Computed values

We ran HSE06 on the (010) surface of BaCrO₄Sr (space group #11) (d_slab = 5.8 Å) and found that its largest on-site spin moment is 1.604 μ_B.
When the neutral point defect Va_S (next to 2 Mo and 1 Nb) in a sheet of Mo₂NbS₁₀W₂ (supercell size: 30 atoms) is calculated with r2SCAN, the work function is 5.74 eV.
When the neutral point defect N_As (site 1 of 2) in AsGa₂InN₂ (space group #156) (48-atom supercell, referenced to the pure elements) is calculated with LDA (remark: doubtful: it includes the strain energy of another functional's geometry), the defect formation enthalpy ΔHf is -0.82 eV.
We ran PET-OMat-S (machine-learned potential) on AuSrZn (space group #62) and found that its Debye temperature from elastic constants is 166.9 K.
When ordered Hf₀.₅Ti₀.₅MoN (space group #74) is calculated with AM05 (remark: doubtful: it includes the strain energy of another functional's geometry), the E_form is -1.29 eV atom⁻¹.
When ordered Mg₀.₂₅Cd₀.₂₅Zn₀.₅Se (space group #8) is calculated with r2SCAN, the direction-averaged hole mass mh (harmonic mean) is 0.351 mₑ.
When Al₅Mn₂Sc (space group #139) is calculated with PET-OMat-S (machine-learned potential), the Voigt–Reuss–Hill shear modulus is 75.25 GPa, the isotropic Young's modulus in the Voigt–Reuss–Hill (VRH) scheme is 181.4 GPa, the elastic stiffness constant C11 is 188.4 GPa, the elastic stiffness constant C12 is 60.77 GPa, the elastic stiffness constant C13 is 65.58 GPa and the elastic stiffness constant C33 is 164.7 GPa.
We ran r2SCAN on the (100) surface of C₅HfTa₄ (space group #87) (d_slab = 10.6 Å) and found that its surface formation energy is 2.43 J/m².